Formula, Space group, Case, Functional, Result
TiSi₂C₃, P3m1, -, r2SCAN, direction-averaged hole mass mh (harmonic mean) 0.779 m_e
CdZn7S4Se4, P3m1, -, PBEsol, second-order elastic constant C13 42.20 GPa; second-order elastic constant C33 129.2 GPa; second-order elastic constant C44 23.74 GPa; isotropic Poisson ratio (VRH) 0.318; longitudinal acoustic velocity (polycrystalline average) 4.642 km/s; S-wave velocity of the polycrystalline material 2.400 km/s
MgCd₇SSe₇, P3m1, (0001) plane strained biaxially by -0.5%, HSE06, mean atomic volume 28 Å³/atom
CuIn₃P₂Se₂, P4̄m2, -, HSEsol, theoretical min. direct gap 0.784 eV